Computed values

reaction Ni(EtCp)* + H* → Ni* + EtCpH* on Ni(111), EtCpH: 1-ethylcyclopentadiene by harmonic transition-state theory on rev-vdW-DF2 (remark: this method missed its lab check on barriers; only an estimate, as no saddle converged) => log10(kf/s⁻¹) at 200 °C, per site at unit coverages -0.6, log10(kf/s⁻¹) at 300 °C, per site at unit coverages 1.8, log10(kf/s⁻¹) at 400 °C, per site at unit coverages 3.5, log10 of the reverse rate constant in s⁻¹ at 300 °C, per site at unit coverages 10.5